Computed values

When hexagonal Fr6Te2S (space group P-62m, #189) is calculated with r2SCAN+rVV10, the net moment is 0.00 μB/atom.
When orthorhombic Au2Hf2O5 (gold hafnium oxide) (space group Pmn2_1, #31) is calculated with r2SCAN (remark: the magnetic order is undecided), the net moment is 0.01 μB/atom.
We ran r2SCAN on Cu3ScO3 (space group P2221) and found that its net moment is 0.00 μB/atom.
We ran r2SCAN+rVV10 on monoclinic BiSbS (space group C2/m, #12) and found that its net moment is 0.00 μB/atom.
When orthorhombic LaCrS3 (lanthanum chromium sulfide) (space group Pnma, #62) is calculated with r2SCAN, the net moment is 0.00 μB/atom.
When ZrMnSn (space group P4/nmm) is calculated with r2SCAN, the net moment is 1.18 μB/atom.
When hexagonal Zn2AuInO4 (zinc gold indium oxide) (space group P6_3/mmc, #194) is calculated with r2SCAN, the net moment is 0.00 μB/atom.
When orthorhombic PtTiF7 (platinum titanium fluoride) (space group Ama2, #40) is calculated with HSE06+D3, the net moment is 0.00 μB/atom.